Computed values

At the DFT-r2SCAN level, NiRhCuAl in F-43m shows a plasma energy ħω_p of 4.95 eV, an RMS Fermi velocity of 5.82 ×10⁵ m/s and a bulk resistivity × electron mean free path of 13.8 ×10⁻¹⁶ Ω m².

According to DFT-r2SCAN, Y2ScSbO7 in Imma has a formation energy per atom of -3.2 eV per atom.

At the DFT-r2SCAN level, Mg2PtNpO8 in Cmmm shows a DOS at EF with SOC of 0.39 per eV per atom.

According to DFT-r2SCAN, YMgCu2Si2 in P-3m1 has a reflectance at 450 nm of 45 %, a reflectance at 550 nm of 44 %, a reflectance at 633 nm of 47 % and a reflectance at 650 nm of 47 %.

According to DFT-r2SCAN, Zn2Ga5Al in Immm has a calculated energy band gap of 0.0 eV.

At the r2SCAN+U level, La2MgMoO6 in P2_1/c shows a Weiss constant θ of -1.3 K.

At the r2SCAN with spin–orbit coupling level, SrAg2SnBr6 in R-3 shows a VB spin splitting of 0.00 meV, a coefficient α of the SOC-induced valence-band spin splitting of 0.00 eV Å, a spin-splitting energy ΔE (CB) of 0.00 meV and a spin-splitting coefficient α for conduction electrons of 0.00 eV Å.

According to DFT-r2SCAN, CsPa2O6 in Fd-3m has a minimum protactinium–oxygen bond distance d_min of 2.15 Å and a minimum cesium–oxygen bond distance d_min of 3.53 Å.